DFT results

Compound  Symmetry  System  Functional  Remark  Vacuum work function [eV]
Pd7SnP2  Fmmm  (110) facet, thickness t = 7.9 Å  r²SCAN+D3(BJ)  -  4.66
Pd5Au2Te  I4/mmm  (100) facet, thickness t = 6.1 Å  HSE  -  4.88
EuAgSeF  -  film with its surfaces parallel to the (101) planes, ≈11-Å-thick layer  r²SCAN  doubtful  3.74
HRhS2  -  P substituting for S (4-fold site) in a sheet, 1 in 16  LDA  doubtful  5.54
MnPt3Cu  Cmcm  (001) surface, 7.7 Å film  GGA-PBEsol  not the ground state  5.13
HfTaNiSi2  C2/m  (010) facet, thickness t = 5.7 Å  GGA-PBEsol  -  4.51
Zr2Ge  -  (101) film, about 10 Å thick, with Fe for the outermost Ge  r²SCAN  -  3.71
ZrCoGe  P4/nmm  (001) surface, 12.8 Å film  LDA  -  3.35